Computed values

According to DFT (r2SCAN), Y2AgZn5 in Cmcm has an electrons per atom (filled shells, Y 4d) of 2.5, a band centre from the Fermi level (filled shells, Y 4d) of -2.00 eV, an electrons per atom (filled shells, Ag 4d) of 9.8, a band centre from the Fermi level (filled shells, Ag 4d) of -5.25 eV, an electrons per atom (filled shells, Zn 3d) of 10 and a band centre from the Fermi level (filled shells, Zn 3d) of -7.44 eV. According to r2SCAN+rVV10, C11H11FN2OS in P-1 has an electrons per atom (filled shells, C 2p) of 2.7, a band centre from the valence band top (filled shells, C 2p) of -5.35 eV, an electrons per atom (filled shells, H 1s) of 0.7, a band centre from the valence band top (filled shells, H 1s) of -5.87 eV, an electrons per atom (filled shells, O 2p) of 4.6 and a band centre from the valence band top (filled shells, O 2p) of -3.57 eV. According to DFT (r2SCAN), La2PdCuZn4 in Amm2 has a states at the Fermi level per eV per atom of its element (La 5d) of 0.72, a states at the Fermi level per eV per atom of its element (La 4f) of 0.10, a states at the Fermi level per eV per atom of its element (Pd 4d) of 0.10, a states at the Fermi level per eV per atom of its element (Cu 3d) of 0.048 and a states at the Fermi level per eV per atom of its element (Zn 3d) of 0.007. According to DFT (r2SCAN), K2Ti8O17 in C2/m has an energy of formation of -3.2 eV/atom.